Calculated properties

## amorphous Al2O3 on an amorphous InGaZn4O7 substrate, Zn atom (bonded to 3 O at 1.95 to 2.07 Å; 2.0 Å from the defect's centre; 1.1 Å into the amorphous InGaZn4O7 from the interface) at N on O's site with added H (charge 0; 1.7 Å into the amorphous InGaZn4O7 from the interface) in a stack
HSE06 ΔSCF results
remark: atoms' shifts narrowly missed their lab check; one small model of the interface; a lower structure may be missing
core-level Zn 2p binding-energy shift (relative to the same atom without the defect): 0.26 eV

## gas-phase dissociative electron attachment e⁻ + CF2=CH → CF2 + CH⁻, parent molecule: 2,2-difluorovinyl radical
r2SCAN-D4//ωB97X-D3(BJ) results
remark: not checked against measurements
thermochemical threshold energy at 0 K: 3.84 eV

## gaseous Ir(OMe), name: methoxoiridium
binary-encounter-Bethe (BEB) theory on Hartree-Fock orbitals with an ωB97M-V threshold results
remark: not checked against measurements; its ionization threshold is unsure; Hartree-Fock's electronic state may differ from DFT's
electron-impact ionization rate coefficient (Maxwellian electrons, kT = 2 eV): 5e-16 m³/s
electron-impact ionization rate coefficient (Maxwellian electrons, kT = 3 eV): 3.3e-15 m³/s
electron-impact ionization rate coefficient (Maxwellian electrons, kT = 5 eV): 1.8e-14 m³/s
electron-impact ionization rate coefficient (Maxwellian electrons, kT = 10 eV): 8.2e-14 m³/s

## organosilicate glass (SiCOH) with CH3/Si = 1 (Si22C22O33H66 model), reaction Si-O + HBr → Si-Br + H-O of one molecule with one Si-O bond, representative scissile bond of 1.63 Å, attacked Si center bearing 3 O and 1 C, departing O 2-fold coordinated by Si with a bond angle of 133°
PBE0-D3(BJ) on r2SCAN+rVV10 geometries results
remark: the same calculation in r2SCAN+rVV10 missed its lab check on reaction energies; the glass is a bond-switching model
reaction energy (from the free gas and the empty glass, negative if favourable): 0.44 eV

## amorphous-phase InGaZnO4, O atom (bonded to 2 In, 1 Ga and 1 Zn; 2.93 Å from the defect) at an O vacancy holding one H (charge -1; as H on metal; the missing O was bonded to 1 In, 1 Ga and 1 Zn; nearest metals Zn at 2.0 Å, In at 2.1 Å, Ga at 2.2 Å, Ga at 2.6 Å and Ga at 2.9 Å)
LAK on r2SCAN geometries results
remark: such values missed their lab check; a learned potential made the glass; it may ionize in a larger cell; metals trap two of the electrons, and in HSE06 such forms are almost never as stable as charge +1; the sign means little, as η is near 1
quadrupole coupling C_Q of ¹⁷O: -2.51 MHz

## mono-F-terminated Si(111), one F per top-layer Si, etch step (*Si)3Si• + Br2(g) → (*Si)3SiBr + Br(g) (the dangling bond taking Br from Br2), lateral cell area of 1.15 nm²
r2SCAN+rVV10 results
remark: not checked against measurements
desorption energy of the gaseous product: 0.25 eV

## gas-phase silyl group transfer between Sn(CH3)4 and SiH4 producing Sn(SiH3)(CH3)3 and CH4
ωB97M-V//ωB97X-D3(BJ) results
remark: not checked against measurements
activation enthalpy at 298 K (from separated reactants, singlet path): 274.8 kJ/mol

## MoP in P-6m2, solute Al atoms, Δμi ≤ 0 and vacancy E_f ≥ 0 as the only bounds on the rich limits, no limits from other compounds
RPBE on r2SCAN geometries results
remark: the same calculation in r2SCAN missed its lab check; this route is in doubt
equilibrium activation energy of diffusion by Mo vacancies, from its most stable site (Mo-rich): 7.46 eV
equilibrium activation energy of diffusion by Mo vacancies, from its most stable site (P-rich): 4.30 eV

## isolated neutral Ne–Re atom pair, lowest state found, referenced to the free atoms
scalar-relativistic LDA results
remark: not checked against measurements; lacks spin-orbit coupling, which matters here
interaction energy (2.6 Å apart): 0.131 eV
interaction energy (2.8 Å apart): 0.038 eV
interaction energy (3 Å apart): -0.006 eV
interaction energy (3.25 Å apart): -0.027 eV

## rutile SnO2 in P42/mnm, Na on Sn's site
r2SCAN with HSE06 band edges results
remark: a further charge may be stable
highest stable charge: 0.00 e
lowest stable charge: -3 e

## gas-phase dissociative electron attachment e⁻ + GeMeCl3 → GeMeCl2⁻ + Cl
CCSD(T)//ωB97X-D3(BJ) results
remark: not checked against measurements
thermochemical threshold energy at 0 K: 1.16 eV

## m-HfO2, Ag interstitial defect
DD-RSH-CAM results
remark: this charge state isn't settled
distance from the Ag atom to its nearest neighbour, O (charge -2): 2.20 Å
distance from the Ag atom to its nearest neighbour, O (charge -3): 2.22 Å

## isolated neutral Ne–Te atom pair, positive sign corresponds to δ+ on Te, lowest electronic state obtained
scalar-relativistic r2SCAN results
dipole moment (0.2 Å apart): 1.60 D
dipole moment (0.25 Å apart): 3.27 D
dipole moment (0.3 Å apart): 1.18 D
dipole moment (0.35 Å apart): 1.94 D
dipole moment (0.4 Å apart): 1.65 D
dipole moment (0.45 Å apart): 2.09 D

## amorphous In-Ga-Zn oxide (In:Ga:Zn = 5:1:3), Zn atom (bonded to 5 O; 2.58 Å from the defect) at interstitial H (charge -1; as H on metal; nearest metals Zn at 1.7 Å, In at 1.8 Å, Zn at 2.6 Å, Zn at 3.1 Å and Ga at 3.2 Å)
LAK on r2SCAN geometries results
remark: such values missed their lab check; a learned potential made the glass; usually not the lowest form at this charge
quadrupole coupling C_Q of ⁶⁷Zn: 19.5 MHz

## hexagonal MoSi2, Cl interstitial defect, chemical potentials referenced to the elemental phases
rev-vdW-DF2 with HSE06 band edges results
remark: an unsure finite-size correction; a lower state may be missing; not checked against measurements
formation energy with Fermi level in mid gap: 8.49 eV
most stable charge with Fermi level in mid gap: 0.00 e

## isolated Hf adatom on the bare TiN(100) surface
transition-state theory on rev-vdW-DF2 with r2SCAN+rVV10's prefactor results
remark: the same calculation in r2SCAN+rVV10 missed its lab check on barriers; the program warned about an electronic state
rate per path of hopping in the easiest direction (25 °C): 3.1e+09 s⁻¹
rate per path of hopping in the easiest direction (100 °C): 1e+10 s⁻¹
rate per path of hopping in the easiest direction (250 °C): 3.8e+10 s⁻¹